Calculated properties

Task: estimate the SevenNet-l3i5 (machine-learned potential) result for monoclinic Mo$_{4}$Mn$_{5}$CrNi$_{2}$ (space group C2/m, monoclinic).
Answer: average volume per atom 12.4 Å^3/atom

Task: estimate the PET-OMat-S+D3(BJ) (machine-learned potential) result for tetragonal In$_{4}$GaN$_{5}$ (space group I-4, tetragonal) (-1.2% biaxial strain parallel to (001)).
Answer: average volume per atom 14.7 Å^3/atom

Task: estimate the r²SCAN+D3(BJ) result for β-indium monoselenide.
Answer: average volume per atom 29.7 Å^3/atom

Q: What does DFT (LDA) give for orthorhombic In$_{2}$GeS (space group Pmn2$_{1}$, orthorhombic) (under 6 GPa)?
A: The average volume per atom is 19.7 Å^3/atom.